First-principles data

According to PET-OMAD-S (machine-learned potential), ZnAu2SiTe4 (I-4, tetragonal) has an enthalpy of formation of -0.1 eV atom⁻¹.
At the PBEsol level, IrNiMg2 (Fm-3m, cubic) shows an enthalpy of formation of -0.2 eV atom⁻¹.
According to rev-vdW-DF2, Zr4AlSiN2 (P-6m2) (remark: doubtful: it includes the strain energy of another functional's geometry) has an enthalpy of formation of -1.2 eV atom⁻¹.
According to r2SCAN+D3(BJ), SnNb3S7Se (P3m1, trigonal) has an enthalpy of formation of -1.0 eV atom⁻¹.
At the RPA@r2SCAN level, Mo4Cr (R-3m, rhombohedral) shows an enthalpy of formation of 0.0 eV atom⁻¹.
At the SevenNet-l3i5 (machine-learned potential) level, Cd2GeTe4 (I-4) shows an enthalpy of formation of -0.3 eV atom⁻¹.
According to rev-vdW-DF2, PtY2Si (Amm2, orthorhombic) has an enthalpy of formation of -1.1 eV atom⁻¹.
According to r2SCAN, LaYIn2O6 (Pmn21) has an enthalpy of formation of -2.8 eV atom⁻¹.
According to HSE06, Ta5Cu (P4/mmm) (remark: doubtful: it includes the strain energy of another functional's geometry) has an enthalpy of formation of 0.1 eV atom⁻¹.
According to r2SCAN, Ga2Cu4PtNi5 (C2/m, monoclinic) has an enthalpy of formation of -0.2 eV atom⁻¹.
At the OFR2 level, Ge2S3Te (P3m1, trigonal) (remark: doubtful: it includes the strain energy of another functional's geometry) shows an enthalpy of formation of -0.2 eV atom⁻¹.
According to PBEsol+SOC, InAl2PAs2 (Immm) (remark: doubtful: it includes the strain energy of another functional's geometry) has an enthalpy of formation of -0.2 eV atom⁻¹.
According to PET-OMAD-S (machine-learned potential), In2S2Se (I4_1md, tetragonal) has an enthalpy of formation of -0.5 eV atom⁻¹.
At the OFR2 level, KRhS2 (P-3m1) shows an enthalpy of formation of -0.9 eV atom⁻¹.
According to PBEsol, V2WSi6 (C222, orthorhombic) has an enthalpy of formation of -0.5 eV atom⁻¹.
According to r2SCAN, In4NP2Bi (P3m1, trigonal) has an enthalpy of formation of 0.0 eV atom⁻¹.
According to LDA, BaMgS2O8 (R-3) (remark: doubtful: it includes the strain energy of another functional's geometry) has an enthalpy of formation of -2.5 eV atom⁻¹.
At the LDA level, Li2ZrO3 (lithium zirconium oxide) (Cmmm, orthorhombic) shows an enthalpy of formation of -3.1 eV atom⁻¹. Experimentally, Li2ZrO3 (C2/c) has a formation enthalpy of -1760.2 kJ/mol, or -3.0405 eV/atom (298.15 K).
At the PBEsol level, SnIn6ZnN8 (P-42m, tetragonal) shows an enthalpy of formation of 0.0 eV atom⁻¹.
According to HSE06, Al5N3P2 (R3m, rhombohedral) has an enthalpy of formation of -0.8 eV atom⁻¹.
At the PBEsol level, GaAgTa (P4/nmm, tetragonal) shows an enthalpy of formation of 0.0 eV atom⁻¹.
According to r2SCAN+D4, ZnIn2Te4 (zinc indium telluride) (R3m, rhombohedral) has an enthalpy of formation of -0.4 eV atom⁻¹.
According to PET-OMAD-S+D3(BJ) (machine-learned potential), MgCd4S2Se3 (R3m) has an enthalpy of formation of -0.7 eV atom⁻¹.
At the HSE06 level, Zr5TaSi4 (P4/m) shows an enthalpy of formation of -1.0 eV atom⁻¹.
At the MACE-MPA-0 (machine-learned potential) level, TiW2NbC4 (Pmm2) shows an enthalpy of formation of -0.3 eV atom⁻¹.
According to r2SCAN, SrS3 (strontium trisulfide) (P-42_1m, tetragonal) has an enthalpy of formation of -1.2 eV atom⁻¹.
According to PBEsol, NaAlZrO4 (I-4) has an enthalpy of formation of -2.8 eV atom⁻¹.
At the HSE06 level, Ta2Ge (I4/mcm, tetragonal) shows an enthalpy of formation of -0.4 eV atom⁻¹.
According to r2SCAN, Ba2CdSeO6 (Fm-3m) has an enthalpy of formation of -1.9 eV atom⁻¹.
According to mBEEF, CsTlGeCl5Br (Imm2) has an enthalpy of formation of -1.3 eV atom⁻¹.
According to SevenNet-0 (machine-learned potential), Ta7Cr (Cmmm) has an enthalpy of formation of 0.0 eV atom⁻¹.
According to AM05, W3Ge (Pm-3n, cubic) (remark: doubtful: it includes the strain energy of another functional's geometry) has an enthalpy of formation of 0.1 eV atom⁻¹.